Simulation summary

Task: estimate the PBEsol on HSE06 geometries result for Mo on C's site in C in Fd-3m (charge +1, spin 1/2, about C2v symmetry).
Answer: net spin on all the C atoms 0.29 electrons and net spin on all the Mo atoms 0.71 electrons

Task: estimate the r2SCAN on r2SCAN+rVV10 geometries result for a Cl atom (bonded to B; accepting an H bond from N; one of 2 alike) of intact adsorbed BCl3 on aminated (001)-oriented monoclinic HfO₂ with surface densities of 3.8 nm⁻² for bridging NH₂ and 3.8 nm⁻² for bridging OH (adsorption density 0.95 nm⁻²) (remark: the surface is metastable, as it has a lower form).
Answer: Bader charge of Cl (ground state) -0.72 e, Bader charge of Cl (with the core hole, counting its charge) 0.03 e, adsorbate's gain of Bader electrons with the core hole (which overstates the charge transfer) 0.15 and range of the initial-state Cl 2p3/2 shifts over the like atoms (highest less lowest) 0.22 eV

Q: What does HSE06 on r2SCAN geometries give for an O atom (bonded to 3 Ga; 3.39 Å from the defect) at interstitial H (charge +1; as a hydroxyl; nearest metals Ga at 2.4 Å, Ga at 2.5 Å, In at 3.0 Å, Ga at 3.2 Å and Ga at 3.3 Å) in amorphous InGaO_x (In/Ga = 1/2) (remark: such values missed their lab check; a learned potential made the glass; includes a lasting rearrangement of the glass)?
A: The quadrupole coupling C_Q of ¹⁷O is 4.88 MHz.

Task: estimate the ωB97M-V/SMD//B3LYP-D4 result for the Al-O bond cleavage of cluster Al(OH)₂(H₂O)-OAl(OH)₂(H₂O) (modelling Al₂O₃) by aqueous oxalic acid (3 additional explicit waters, etchant concentration 1 mol/L, via initial coordination of the entering group to the metal) (remark: this method missed its lab check; includes the metal's uptake of water; the metal may hold too few waters; forms with a further bridge, which can be much lower, were left out).
Answer: Gibbs energy of the reactant complex relative to the separated reactants (25 °C) -50.5 kJ/mol, Gibbs energy of the first transition state relative to the separated reactants (Al-O forms, 25 °C) -16.6 kJ/mol, Gibbs energy of the first intermediate relative to the separated reactants (with the bond whole and a new group other than water on the metal, 25 °C) -60.6 kJ/mol and Gibbs energy of the second transition state relative to the separated reactants (Al-O forms, 25 °C) -39.4 kJ/mol

Q: What does G0W0@ωB97X-D3(BJ)//ωB97X-D3(BJ) give for gaseous CFCl2 (name: dichlorofluoromethyl radical) (remark: not checked against measurements)?
A: The binding energy of occupied level 19 (counted from the highest, with levels of like energy grouped) is 39.4 eV.

Q: What does r2SCAN+rVV10 give for a C atom (in CH3; bonded to 3 H, and to Pt of the surface) of reacted SiMe3(NHSiMe3) (split into C5H16NSi2 (on Pt) and CH3 (on Pt)) on bare Pt(111) (coverage 0.94 per nm²) (remark: other products may be lower)?
A: The bond length C-H is 1.09 Å, the bond length C-Pt (to the surface) is 2.07 Å and the height above the adsorbate-free surface's top heavy atom is 2.2 Å.

Q: What does r2SCAN+rVV10 give for the reaction HBr(g) → HBr(surface, split or whole) on initially bare GaAs(110), after adsorbing 8.9 HBr per nm² (1.35 nm² cell) (remark: this method missed its lab check on metals; a rebuilt layer, which a real surface needn't reach)?
A: The mean reaction energy (from zero up to this coverage) is -1.10 eV and the mean reaction energy (from 6.7 per nm² up to this coverage) is -0.72 eV.

Task: estimate the HSE06 hybrid DFT result for a pair made of a H interstitial defect and N on the Se site in zincblende ZnSe (lowest-energy configuration for each charge state) (remark: not checked against measurements).
Answer: change in formation energy at a hydrostatic volume change of -1.5% (charge 0) -68 meV, change in formation energy at a hydrostatic volume change of +1.5% (charge 0) 62 meV, change in formation energy at -2% biaxial strain in the (001) plane in the most favourable orientation (charge 0) -87 meV, change in formation energy at +2% biaxial strain in the (001) plane in the most favourable orientation (charge 0) 62 meV, change in formation energy at -1% strain under uniaxial stress along [110] in the most favourable orientation (charge 0) -39 meV and change in formation energy at +1% strain under uniaxial stress along [110] in the most favourable orientation (charge 0) -5 meV

Task: estimate the r2SCAN with a full core hole result for an O atom (neighbours Ga at 1.88 Å (which has 4 O), In at 2.04 Å (4 O), In at 2.07 Å (5 O); 2.35 Å from the defect) at an O vacancy (charge +2; the missing O was bonded to 2 In and 1 Ga; nearest metals In at 2.1 Å, In at 2.5 Å, Ga at 2.6 Å, Ga at 3.2 Å and Zn at 3.6 Å) in InGaZnO₄ (amorphous, low density, 5.53 g/cm³) (broadened by 1 eV, energy scale aligned to the experimental peak of ZnO) (remark: not checked against measurements; a learned potential made the glass; includes a lasting rearrangement of the glass).
Answer: peak cross-section of the O K-edge absorption (1st of 5 peaks) 0.95 Mb, peak cross-section of the O K-edge absorption (2nd of 5 peaks) 1.05 Mb, peak cross-section of the O K-edge absorption (3rd of 5 peaks) 0.67 Mb, peak cross-section of the O K-edge absorption (4th of 5 peaks) 0.54 Mb and peak cross-section of the O K-edge absorption (5th of 5 peaks) 0.42 Mb

Q: What does DD-PBE0 on HSE06 geometries give for Cl on O's site next to Si on Al's site in α-Al2O3 in R-3c (charge +1, spin 1/2, about C1 symmetry, nucleus: Si with 3 O at 1.68 to 1.73 Å and 1 Cl at 2.38 Å, part of the defect and with the most spin) (remark: this charge is never the stable one)?
A: The net spin on the atom (in its Voronoi cell) is 0.524 electrons.

Q: What does r2SCAN meta-GGA give for an O atom (bonded to 4 Zn; 2.79 Å from the defect) at an O vacancy with one H 2.1 Å away (charge -1; as H on metal; the missing O was bonded to 1 Ga and 2 Zn; the metals nearest to the vacant site are Ga at 1.5 Å, Zn at 1.6 Å, Zn at 1.9 Å, Ga at 3.3 Å and Zn at 3.4 Å) in a-In–Ga–Zn–O with cation ratio In:Ga:Zn = 1:1:4 (remark: not checked against measurements; a learned potential made the glass; it may ionize in a larger cell; metals trap two of the electrons, and in HSE06 such forms are almost never as stable as charge +1; without the cell's charged background, about 0.2 eV higher per unit of positive charge; with the core hole its sign may differ)?
A: The initial-state O 1s binding-energy shift (relative to its element's mean in the defect-free film) is -0.51 eV and the initial-state O 1s binding-energy shift (relative to the same atom without the defect) is -0.05 eV.

Q: What does r2SCAN+rVV10 give for the band of the Ge-H stretch of GeH3 bonded to Si (one mode per cell) at the reacting site after the step GeH4(g) → GeH3* + H* (at the two atoms of one dimer (bare Si and bare Si)) on 2×1 reconstruction of clean Si₀.₇₅Ge₀.₂₅(001) (A_cell = 2.4 nm²) (remark: not checked against measurements; the product may have lower forms)?
A: The infrared intensity (per cell, field normal to the surface) is 34 km/mol.

Q: What does r2SCAN+rVV10 give for acetylacetone (enol) adsorbed on β-Si3N4(0001) with 6.0 Cl and 6.0 NH per nm² (molecular adsorption, coverage 0.67 nm⁻²)?
A: The deformation energy of the surface is 0.00 eV, the deformation energy of the adsorbate is 0.01 eV, the interaction energy of the deformed adsorbate and surface is -0.43 eV and the nonlocal dispersion term of the adsorption energy is -0.28 eV.

Task: estimate the PBE0-D3(BJ)/SMD//B3LYP-D4 result for the aqueous cleavage of the Si-Ge bond of SiH(OH)2-GeH3 (a cluster model of SiGe) by HF with H3O⁺ (3 further explicit waters, etchant at 1 mol/L, its parts already together, associative path) (remark: this method missed its lab check; the change with temperature is unreliable; ωB97M-V's barriers for Ge and SiGe are far above those from measured etch rates).
Answer: log10 of the Eyring rate per bond in s⁻¹ (80 °C, 1 mol/L of preassociated etchant) -0.4

Q: What does r2SCAN with half a core hole give for an O atom (of a hydroxyl; neighbours In at 2.26 Å (which has 6 O), In at 2.28 Å (7 O), In at 2.39 Å (6 O), In at 2.54 Å (6 O); H at 0.981 Å; 0.98 Å from the defect) at interstitial H (charge +1; as a hydroxyl; nearest metals In at 2.6 Å, In at 2.7 Å, In at 2.7 Å, Ga at 2.8 Å and In at 3.0 Å) in amorphous In-Ga-Zn oxide (In:Ga:Zn = 3:2:1) (remark: such values missed their lab check; a learned potential made the glass)?
A: The shift of the onset of the O K-edge absorption (relative to the same atom without the defect) is 2.21 eV and the shift of the centroid of the O K-edge absorption (relative to the same atom without the defect) is 1.47 eV.

Task: estimate the HISS result for a pair made of a H interstitial defect and P on the C site in 4H-SiC (k-type C site, M = 0 μB (q = +2), M = 1 μB (q = +1), metastable structure at q = +1) (remark: one charge is never the lowest (negative U); it has rearranged away from the named sites; the pair isn't bound at some charges).
Answer: mass-weighted displacement ΔQ between the charge states (+2/+1) 1.30 amu^½ Å and largest displacement of an atom between the charge states (+2/+1) 0.39 Å

Q: What does rev-vdW-DF2 give for CO adsorbed on Ni-terminated δ-Ni2Si(100) (axes b < a < c) precovered with 5.7 CO per nm² (lateral cell area: 1.05 nm²)?
A: The shortest bond from adsorbate C to surface Ni is 1.77 Å and the C-O bond length within the adsorbate is 1.15 Å.

Q: What does r2SCAN meta-GGA give for an O atom (bonded to 2 Ga and 1 Zn; 3.76 Å from the defect) at interstitial H (charge -1; as a hydroxyl; nearest metals Ga at 2.4 Å, Ga at 2.6 Å, Zn at 2.6 Å, Ga at 2.7 Å and Zn at 2.9 Å) in amorphous GaZnO_x (Ga/Zn = 5/1) (remark: such values missed their lab check; a learned potential made the glass; metals trap two of the electrons; includes a lasting rearrangement of the glass)?
A: The quadrupole coupling C_Q of ¹⁷O is 4.90 MHz and the field-gradient asymmetry η is 0.55.

Task: estimate the r2SCAN meta-GGA result for Pt at the (10-11)[1-210] symmetric tilt grain boundary of hcp Ru (Ru substitutional site, 2.3 Å off the boundary plane, 1 solute/0.66 nm²) (remark: this method missed its lab check).
Answer: segregation energy from a substitutional site in bulk Ru (negative if bound) -0.03 eV

Q: What does r2SCAN+rVV10//rev-vdW-DF2 give for the reaction Mo(PhMe)2* → Mo(PhMe)* + PhMe* on Mo(110) precovered with 1.1 PhMe per nm² (1.75 nm² cell) (remark: the same calculation in rev-vdW-DF2 missed its lab check on clean surfaces' barriers; the barrier may be far too high, as the path may not begin at the reactant's lowest pose; the path may rise further; only an estimate, as no saddle converged)?
A: The activation barrier from the adsorbed reactant is 1.14 eV.

Q: What does r2SCAN meta-GGA give for Zr on the Ta site in Ta₅N₆ in P6₃/mcm, hexagonal (lowest-energy inequivalent site) (remark: not checked against measurements; the ideal crystal is unstable in this method)?
A: The solution energy (against bulk Zr and bulk Ta) is -1.78 eV.

Q: What does r2SCAN meta-GGA give for O-vacancy defect near the interface of an amorphous SiO₂ film on amorphous InGaZnO₄ (in the amorphous SiO₂, 1.5 Å away from interface 2) (remark: one site in one model; one charge is only metastable; includes a wider rearrangement of the stack; the carrier is trapped on other atoms nearby; an unsure charge correction; the same calculation in HSE06 missed its lab check)?
A: The transition level above valence band of amorphous InGaZnO4 (+2/0) is 3.17 eV.

Q: What does r2SCAN meta-GGA give for an In dangling-bond defect (two In–As back bonds, one In–O) in the interfacial region of Al₂O₃ on In-terminated InAs(001) (0.7 Å into the InAs from interface 2, the lower cation-terminated (001) face of InAs against Al2O3, total charge 0, reaction: In• + NH3 → In-NH2 + H) (remark: one path at one site in one model; the released atom ends up bonded, not free; more than one step, with one saddle converged; a carrier stays in the bands, so the reacting atoms have another charge; not checked against measurements)?
A: The forward barrier is 2.17 eV and the reverse barrier is 1.01 eV.

Task: estimate the rev-vdW-DF2//r2SCAN+rVV10 result for the etch step (*O)SiCl3 + HCl(g) → *OH + SiCl4(g) (HCl breaking the last Si-O back bond; once the site has reacted with 2 HCl) on amorphous SiO2 with 4.1 OH per nm² (at the Si that starts bonded to O at 1.61, Cl at 2.01, Cl at 2.03 and Cl at 2.04 Å, whose 1.61 Å bond breaks, 1.45 nm² cell) (remark: not checked against measurements; one patch of a glass that a learned potential made; one site of one small amorphous model; the surface is metastable, as it has a lower form).
Answer: adsorption energy before reaction (negative if bound) -0.27 eV and reaction energy (from the separated reactants to the separated products) 0.19 eV

Task: estimate the HSE06 on r2SCAN geometries result for an O atom (bonded to 2 In and 1 Ga; 3.48 Å from the defect) at interstitial H (charge -1; as a hydroxyl; nearest metals Zn at 2.3 Å, Zn at 2.4 Å, In at 2.4 Å, Zn at 2.5 Å and Ga at 3.3 Å) in amorphous In-Ga-Zn oxide (In:Ga:Zn = 2:1:2) (remark: such values missed their lab check; a learned potential made the glass; it may ionize in a larger cell; metals trap two of the electrons, and in HSE06 such forms are almost never as stable as charge +1).
Answer: quadrupole coupling C_Q of ¹⁷O 5.53 MHz

Task: estimate the PBEsol (partly with r2SCAN force constants) + T-matrix and Boltzmann transport result for Bi on Ga's site in β-Ga2O3 in C2/m (octahedral Ga site, neutral, 1e20 defects/cm³, averaged over directions) (remark: the same calculation in r2SCAN missed its lab check).
Answer: lattice thermal conductivity at 300 K (with only the defect's mass change) 13.8 W/(m K) and lattice thermal conductivity at 300 K (with only the defect's force-constant change) 12.9 W/(m K)

Q: What does HISS give for interstitial H in amorphous In-W oxide (In:W = 14:1) (remark: a learned potential made the glass; not checked against measurements; leaves out levels buried in the valence band; some of its traps are shallow in r2SCAN, and may ionise in a larger cell)?
A: The standard deviation over sites of the filled Kohn-Sham defect level (charge -1, as a hydroxyl beside two trapped electrons) is 0.47 eV.

Task: estimate the RPBE result for an undercoordinated Si atom with one dangling bond and one bond each to Ge, O and Si in the vicinity of the interface of SiO₂ with strained Si₀.₅Ge₀.₅(001) lattice-matched to Si (0.7 Å into the Si0.5Ge0.5 from interface 2, total charge 0, reaction: Si-H + H′2 → Si-H′ + HH′) (remark: one path at one site in one model; the products have a lower arrangement; the same calculation in HSE06 missed its lab check).
Answer: reverse barrier 1.39 eV

Task: estimate the RPBE//r2SCAN+rVV10 result for hydroxylated m-ZrO₂(001) [7.5 bridging OH nm⁻², 1.9 OH nm⁻² → Br] (A = 1.07 nm² per surface cell).
Answer: shift of the vacuum level from the unmodified surface (against the potential deep in the slab) 0.62 eV

Task: estimate the r2SCAN+rVV10 result for the reaction Hf(C2H5)* + 3 F* → Hf vacancy + HfF3(C2H5)(g) at a top Hf atom (originally bonded to 6 F; already out on the surface, 6.3 Å from its lattice site) on HfO₂(-111) (monoclinic, fluorinated surface, 18.3 F/nm²) (on a reconstructed surface, cell area 1.31 nm²) (remark: not checked against measurements; the surface has many rebuilt forms, and lower ones may exist; the surface is metastable, as it has a lower form).
Answer: desorption energy of the etch product 2.53 eV

Q: What does r2SCAN meta-GGA give for an In atom (bonded to 5 O at 2.01 to 2.27 Å) in a-In–Ga–Zn–O with cation ratio In:Ga:Zn = 3:1:1 (pristine, quenched model 7) (remark: such values missed their lab check, which had only other elements; a learned potential made the glass)?
A: The quadrupole coupling C_Q of ¹¹⁵In is -230 MHz and the field-gradient asymmetry η is 0.81.

Q: What does B2GP-PLYP-D3(BJ)//ωB97X-D3(BJ) give for the gas-phase ion-pair formation e⁻ + NbHEt4 → NbEt4⁺ (rearranged) + H⁻ + e⁻ (remark: not checked against measurements)?
A: The thermochemical threshold energy at 0 K is 7.46 eV.